compound; symmetry; theory; result
Ga₃AgPd₄Ba₂; P-4m2, No. 115; r2SCAN meta-GGA; "reflectance (450 nm) 44 %; reflectance (550 nm) 58 %; reflectance (633 nm) 57 %; reflectance (650 nm) 58 %"
CaCu3Ga2Ta2O12; Pn-3; r²SCAN+U; sizes of spin moments (with spin-orbit coupling, Cu) 0.69 μB
Cu₂KSe₂; I4/mmm, No. 139; r2SCAN meta-GGA; "interband ε2 (0.5 eV) 14; interband ε2 (0.75 eV) 5.5; interband ε2 (1 eV) 2.0; interband ε2 (1.25 eV) 0.67; interband ε2 (1.5 eV) 0.31; interband ε2 (2 eV) 1.1"
IrScCl₆; C2, No. 5; r²SCAN+rVV10; "electron mass within layers 5.5 m_e; electron density of states mass 12 m_e; effective density of conduction states at 300 K 9.9e+20 per cm³; distance to the next conduction band 0.05 eV; hole mass 3.0 m_e; hole mass within layers 3.4 m_e"